Simulation summary

Calculations on a Te dopant on a Se site (site 1 of 3) in Nb2Mo2S5Se3 (P1) (1 in 6) with HSE06+D3(BJ) (remark: doubtful: the cell isn't fully relaxed) yield an electronic density of states near the Fermi level (within about 0.4 eV) of 0.304 states/eV per atom.
Calculations on Zr2BTe (P63/mmc) with PET-MAD-S 1.6 (machine-learned potential) yield a bulk modulus K of 114 GPa.
With r²SCAN+SOC, we obtain for the (100) surface of Gd2CuO4 (I4/mmm) (3.9 Å film) a magnetization M of 2.1 μ_B/atom.
With PET-OMat-S (machine-learned potential), we obtain for a Pd dopant on an Ag site in CoNiAgCu (Pmm2) (1 in 8) a substitution energy of -0.7 eV.
With PBEsol, we obtain for PbBi3Fe3TiO12 (P1) (remark: not the ground state) a largest single-site spin moment (m_max) of 3.669 Bohr magnetons.
With HISS, we obtain for CuPtSb (Cmce) an electronic density of states near the Fermi level (within about 0.4 eV) of 0.288 states/eV per atom.
With HSE03, we obtain for the (100) face of Rh3Cu (I4/mmm) (9.3 Å film) a computed bandgap of 0.0 eV.
Calculations on Pt6CuAgZn (Fmm2) with AM05 yield an electronic density of states near the Fermi level (within about 0.4 eV) of 0.906 states/eV per atom.
With HSE06, we obtain for neutral N in an interstitial position in BaCo2Ga9 (P6/mmm) (24-atom cell, from the pure elements) (remark: doubtful: it includes the strain energy of another functional's geometry) an E_form of 1.0 eV.
Calculations on a N dopant on an O site (site 1 of 3) in YGaO3 (C2/c) (1 in 24) with DSH yield a computed widest band gap in the vicinity of the Fermi level of 4.431 eV, a computed energy separation between the highest filled and lowest empty states of 4.431 eV, a total magnetization of the cell of 1 Bohr magnetons and a largest single-site spin moment (m_max) of 0.692 Bohr magnetons.
Calculations on Sr2MgZn (P4/mmm) with r²SCAN+D3(BJ) yield a heat of formation of -0.1 eV atom⁻¹.
With r2SCAN, we obtain for the (100) face of La4Sn2O (I4/mmm) (9.6 Å film) a mean nearest-neighbour (NN) spacing of 2.844 Å, a z_max − z_min of the slab's atomic positions of 8.189 Å and a shortest interatomic distance of 2.338 Å.